First-principles data

Compound & Symmetry & Case & Theory & Remark & Thermodynamic transition level ε(+2/+1) relative to the valence band maximum at a hydrostatic volumetric strain of +1.5% [eV] & CTL (+2/+1) referenced to the valence band edge, -2% in-plane biaxial strain on (001) [eV] & CTL (+2/+1) referenced to the valence band edge, +2% in-plane biaxial strain on (001) [eV] & Defect level E(+2/+1) − Ev in the most stable orientation, uniaxially stressed along [100] to -1% strain [eV] \\
\hline
wurtzite ZnO & P63mc & Cu on Zn's site next to S on O's site, in its lowest form at each charge & HSE06 & its two charges lie on unlike sites or axes; a charge isn't stable at this strain; not checked against measurements & 0.611 & 0.461 & 0.566 & 0.491 \\